Crystal, Symmetry, Case, Functional, Remark, Result, measured
MgTiIrPt, I-4m2, -, SevenNet-l3i5 (machine-learned potential), -, volume 15 Å³/atom, -
Sc3Cu3SiGe2, P-62m, "(10-10) surface, 16.7 Å film", HSE06, doubtful: it includes the strain energy of another functional's geometry, surface energy 1.8 J/m2, -
CaMgP2Se6, R3, "sheet, 1 layer", HSE06+D3, -, cleavage energy 0.2 J/m2, -
(11-20)-oriented KPrTe2 surface, R-3m, 4.6 Å film, PBEsol, -, electron affinity 4.1 eV, -
ordered Zr0.25Ti0.75Fe, P4/mmm, "neutral vacancy on the iron sublattice, 32-atom cell", HSE06, -, density of states within about 0.4 eV of the Fermi level 0.202 states/eV per atom, -
Ti3AuN, Pm-3m, "neutral Au vacancy, 35-atom cell", PBEsol, -, density of states within about 0.4 eV of the Fermi level 0.937 states/eV per atom; net spin moment of the cell 0.000 μB; largest spin moment on one atom 0.000 μB, -
Y6Sb5Se, C2/m, "neutral nitrogen interstitial, 36-atom cell, from the pure elements", r2SCAN+SOC, doubtful: it includes the strain energy of another functional's geometry, formation energy 0.3 eV, -
InAl4BAs6, P3m1, "sulfur-on-arsenic substitution (site 4 of 6), 1 in 24", HSE06, -, calculated widest gap near the Fermi level 0.277 eV; calculated gap between filled and empty levels 0.000 eV, -
t-zirconia, -, "lutetium-on-zirconium substitution, 1 in 8", HSE06, -, calculated widest gap near the Fermi level 5.367 eV; calculated gap between filled and empty levels 0.000 eV; net spin moment of the cell 1 μB; largest spin moment on one atom 0.069 μB, "undoped ZrO2 (tetragonal, P42/nmc): band gap = 5.8 eV"
CsRbIn2O2, Cm, -, PBEsol, -, volume 26 Å³/atom, -
ordered GeS1.5Se0.5, Cm, -, vdW-DF3-opt2, -, calculated widest gap near the Fermi level 1.456 eV; calculated gap between filled and empty levels 1.456 eV, -
Li2RhGa, F-43m, -, PBEsol+DMFT, -, largest lasting moment of a d shell in the paramagnet 0.000 μB; largest instantaneous moment of a d shell 1.087 μB, -
YCuSTe, R-3m, "silver-on-copper substitution, 12.5% Ag", LAK, -, calculated widest gap near the Fermi level 1.483 eV; calculated gap between filled and empty levels 1.483 eV, -
Pd11In5, P2/m, "neutral vacancy on the palladium sublattice (site 6 of 7), 32-atom cell", SCAN+rVV10, -, density of states within about 0.4 eV of the Fermi level 0.341 states/eV per atom, -
(001)-oriented MgCo4Ge6 surface, I-42m, 12.9 Å film, vdW-DF3-opt2, doubtful: it includes the strain energy of another functional's geometry, surface energy 1.6 J/m2, -
SnGe5, P2_1/m, "gallium-on-tin substitution, 1 in 8", LDA, -, density of states within about 0.4 eV of the Fermi level 0.115 states/eV per atom, -
SrCaCo4GaB3, C2, -, PBEsol, -, formation energy -0.2 eV/atom, -
CdHg3STe3, Amm2, "indium-on-cadmium substitution, 1 in 4", PET-OMat-S (machine-learned potential), -, substitution energy 0.3 eV, -
ZnAlAsS, Cm, -, PET-OMat-S (machine-learned potential), -, volume 22 Å³/atom, -
HgZnSTe, I2_12_12_1, -, HISS, -, calculated widest gap near the Fermi level 1.558 eV; calculated gap between filled and empty levels 1.558 eV, -
CsTaSBr4, C2, "(100) surface, 11.3 Å film", PBEsol, -, mean distance to the nearest neighbour 2.583 Å; distance between the film's outermost nuclei 9.448 Å; shortest distance between two atoms 2.174 Å, -
Ca2IrRhO6, C2/m, -, vdW-DF-C09, -, density of states within about 0.4 eV of the Fermi level 0.555 states/eV per atom; largest spin moment on one atom 0.002 μB, -
MgSc3Fe8, R3m, -, r2SCAN+rVV10, -, density of states within about 0.4 eV of the Fermi level 0.758 states/eV per atom; spin polarisation near the Fermi level -52.02 %; largest spin moment on one atom 2.600 μB, -
RhAsP, P1, "neutral vacancy on the phosphorus sublattice (site 2 of 2), 36-atom cell, from the pure elements", HSE06, doubtful: it includes the strain energy of another functional's geometry, formation energy 3.5 eV, -